| Compound | Case | Method | Remark | NQCC C_Q for ¹⁷O [MHz] |
|---|---|---|---|---|
| amorphous InGaZnO4 (a-InGaZnO4) | O atom (bonded to 3 In; 3.43 Å from the defect) at an O vacancy holding one H (charge -1; as H on metal; the missing O was bonded to 3 In and 1 Zn; nearest metals Zn at 1.6 Å, In at 2.0 Å, In at 2.3 Å, In at 2.5 Å and Ga at 3.6 Å) | HSE06 on r2SCAN geometries | such values missed their lab check; a learned potential made the glass; metals trap two of the electrons, and in HSE06 such forms are almost never as stable as charge +1 | 5.16 |